DFT results

Within DFT-PBEsol, a GaInAsSb(11$\bar{2}$0) slab (space group R3m, No. 160) (4.3 Å thick layer) is found to have a specific surface energy of 0.35 J m⁻². Within LAK, Pt$_3$Pd (space group Pm$\bar{3}$m, No. 221) is found to have a maximum zone-centre vibrational frequency of the computational cell of 185.8 1/cm.